Task: estimate the r²SCAN+rVV10 result for Zr₂S₃Te in P3m1, No. 156 (-0.5% (0001) biaxial strain).
Answer: frequency of the lowest Γ-point optical mode (negative values denote imaginary frequencies) 26.44 cm⁻¹

Q: What does PBEsol give for cubic BaZrO3 in Pm-3m (+1.5% shear strain between [110] and [001])?
A: The strain energy is 0.876 meV per atom and the tangential stress is 1.281 GPa.

Task: estimate the PBEsol result for Li2SiTeO6 in R3.
Answer: total (electronic + ionic) dielectric constant 10.2

Q: What does PBEsol give for TaNb₃P₄O₄ in Cm, No. 8?
A: The DOS within ~0.4 eV of E_F is 0.364 states/eV per atom.

Task: estimate the r2SCAN result for CdHgZn₄Te₆ in P3m1, No. 156.
Answer: ΔH_f -0.48 eV per atom

Q: What does r2SCAN give for V4Fe3Co3Al2 in I4/mmm (remark: doubtful)?
A: The ΔH_f is -0.21 eV per atom.

Q: What does HISS give for Ag₃NbS₂TeSe in Cm, No. 8?
A: The calculated direct gap E_g,dir is 2.762 eV.

Q: What does rMS-RPBEl give for TaMoCN in Imm2, No. 44?
A: The atomic volume is 10.6 Å³/atom.